{"compound": "NbSBr", "space_group": "I-4m2", "method": "r2SCAN+rVV10", "mean atomic volume [Å³/atom]": 22}
{"compound": "TlAgCd2S4", "space_group": "I-4", "method": "r2SCAN with spin-orbit coupling", "overall proportion of CBM spin polarization along one axis from r2SCAN [%]": 50, "valley splitting Δv of the valence band edge at the r²SCAN level [meV]": 0.000}
{"compound": "Co3Hf3SbTe3", "space_group": "#160", "method": "r2SCAN+rVV10", "D_calc [g/cc]": 9.58, "energy above the convex hull of competing phases [meV atom⁻¹]": 54, "cohesive energy Ec [eV atom⁻¹]": 5.18}
{"compound": "CsAgAuSb", "space_group": "#153", "method": "HSE06", "E_f [eV atom⁻¹]": -0.3}
{"compound": "SnBrCl", "space_group": "#26", "method": "r2SCAN+rVV10", "D_calc [g/cc]": 4.52, "energy above the convex hull of competing phases [meV atom⁻¹]": 28, "cohesive energy Ec [eV atom⁻¹]": 3.07}
{"compound": "BaMo3O3N2", "space_group": "#115", "method": "r2SCAN", "shear modulus μ [GPa]": 140, "modulus of elasticity in tension [GPa]": 348}
{"compound": "KSb2", "space_group": "#12", "method": "HSEsol", "E_f [eV atom⁻¹]": -0.3}
{"compound": "Ca2RhOsO6", "space_group": "P21/c", "method": "r2SCAN", "net magnetic moment μ [μ_B/atom]": 0.0}